{"compound": "In-Ga-Zn oxide (amorphous, 1:3:2 metal atomic ratio)", "system": "O atom (bonded to 2 In and 1 Zn; 3.16 Å from the defect) at interstitial H (charge -1; as H on metal; nearest metals Ga at 1.8 Å, In at 2.1 Å, Ga at 2.5 Å, Zn at 2.6 Å and Ga at 2.6 Å)", "method": "LAK on r²SCAN geometries", "remark": "such values missed their lab check; a learned potential made the glass; usually not the lowest form at this charge", "quadrupole coupling C_Q of ¹⁷O [MHz]": 5.05}
{"compound": "AlN", "system": "complex formed by a N interstitial and Y incorporated on the Al sublattice (N_i–Y_Al), charge 0, spin 1/2, about Cs symmetry, nucleus: Y with 6 N at 2.16 to 2.86 Å, part of the defect, 2.28 Å from the atom with the most spin", "method": "PBEsol on HSE06 geometries", "net spin on the atom (in its Voronoi cell) [electrons]": 0.044}
{"compound": "In-Ga-Zn oxide (amorphous, 2:1:2 metal atomic ratio)", "system": "O atom (bonded to 3 In; 2.63 Å from the defect) at an O vacancy with one H 2.1 Å away (charge -1; as H on metal; the missing O was bonded to 3 In and 1 Zn; the metals nearest to the vacant site are Zn at 1.7 Å, In at 1.7 Å, In at 2.1 Å, In at 2.6 Å and Zn at 3.6 Å)", "method": "DFT-r2SCAN", "remark": "such values missed their lab check; a learned potential made the glass; it may ionize in a larger cell; metals trap two of the electrons, and in HSE06 such forms are almost never as stable as charge +1", "quadrupole coupling C_Q of ¹⁷O [MHz]": 3.50, "field-gradient asymmetry η": 0.42}
{"compound": "rearranged bare-surface C54-TiSi2(001) with 7.7 F atoms per nm² adsorbed", "system": "reaction F(g) → F(surface), 1.57 nm² surface cell", "method": "RPBE//r²SCAN+rVV10", "remark": "not checked against measurements; a rebuilt layer, which a real surface needn't reach", "mean reaction energy (from zero up to this coverage) [eV]": -4.85}
{"compound": "amorphous GaZnO_x (Ga/Zn = 2/1)", "system": "O atom (bonded to 2 Ga and 1 Zn; 2.05 Å from the defect) at an O vacancy (charge +2; the missing O was bonded to 2 Ga and 1 Zn; nearest metals Ga at 1.8 Å, Zn at 2.3 Å, Ga at 2.4 Å, Ga at 3.1 Å and Ga at 3.1 Å)", "method": "HSE06 on r²SCAN geometries", "remark": "such values missed their lab check; a learned potential made the glass", "quadrupole coupling C_Q of ¹⁷O [MHz]": 5.71}
{"compound": "cubic diamond (C)", "system": "substitutional Y atom (Y_C), charge +2, spin 3/2, about C3v symmetry, nucleus: Y with 12 C at 2.00 to 2.61 Å, part of the defect, 2.0 Å from the atom with the most spin", "method": "r²SCAN on HSE06 geometries", "remark": "hardly checked against measurements for such a metal; the ground state is unsure; the orbital term is left out, and may be large; the isotropic part lacks core polarization", "isotropic ⁸⁹Y hyperfine coupling a [MHz]": -194, "axial ⁸⁹Y hyperfine coupling b (A∥ = a + 2b) [MHz]": 4.06}
{"compound": "added Ru atom in a-TeO2", "system": "charge state +4, averaged over the lowest-energy site in each cell", "method": "DFT-r2SCAN", "remark": "this method missed its lab check; a learned potential made the glass", "distance from Ru to its nearest atom [Å]": 1.95}
{"compound": "bare (110)-oriented molybdenum surface", "system": "C atom (bonded to H, 2 C and Ru; one of 4 alike) of intact adsorbed tricarbonyl(1,3-cyclohexadiene)ruthenium, adsorbate coverage of 0.89 per nm²", "method": "r²SCAN ΔSCF on r²SCAN+rVV10 geometries", "remark": "not checked against measurements", "initial-state part of the C 1s shift (relative to C bonded to H, 2 C and Ru in gaseous Ru(chd)(CO)3, a mean over 4 such atoms, after adding the adsorbate-free surface's work function) [eV]": 0.38}